Simulation summary

Q: What does DFT (r2SCAN) give for Sc2WC3 in Pbam, no. 55?
A: The average net Bader charge per Sc atom is 1.67 e, the average net Bader charge per W atom is 1.33 e and the average net Bader charge per C atom is -1.55 e.

Q: What does DFT (r2SCAN) give for Rb3H2(BH4) in Cmc21, no. 36?
A: The average net Bader charge per Rb atom is 0.81 e, the average net Bader charge per B atom is 1.78 e and the average net Bader charge per H atom is -0.70 e.